Computed values

compound & space group & experiment & functional & result \\
\hline
HfSiTe4 & Cmc21 & - & r2SCAN & electron density-of-states effective mass 0.88 m_e; hole density-of-states effective mass 0.63 m_e; r²SCAN mean hole effective mass m_h* 0.57 m_e; minimum energy separation to the next conduction band for states near the CBM 0.00 eV; electron effective mass in the lightest direction 0.36 m_e; m*_e along the heaviest axis 0.58 m_e \\
scheelite-type YVO4 & - & YVO4 (I41/amd): optical gap 4.0 eV (absorption edge, approximate) & HSE06 & theoretical minimum direct band gap 4.40 eV \\
Ca3TiO5 & I4/mcm & - & r²SCAN+rVV10 & ρ 3.55 g cm⁻³; signed distance to the hull of all other phases (positive above) 153 meV per atom; atomisation energy per atom 6.12 eV/atom \\
CaBi & P63/mmc & - & r2SCAN & ρ 5.96 g cm⁻³; atomisation energy per atom 3.12 eV/atom; total density of states (TDOS) at E_F 0.259 per eV per atom \\